First-principles data

With B3LYP-D4/C-PCM with 12 explicit outer waters, we obtain for [Pb(C$_6$H$_4$O$_7$)(H$_2$O)]²⁻ in aqueous solution (seesaw, singlet, ligand bound by 1 alcohol O and 2 carboxyl O; ligand, in any protonation state: citrate) a mean Pb–O bond length (alcohol O of the ligand) of 2.255 Å, an average distance from lead to the coordinated carboxyl oxygen of 2.471 Å, a mean Pb–O(water) bond distance of 2.626 Å, a hydrogen-bond number N$_{HB}$ (donor: solute, acceptor: outer waters) of 1 and a total number of HBs accepted from the outer solvating waters of 11.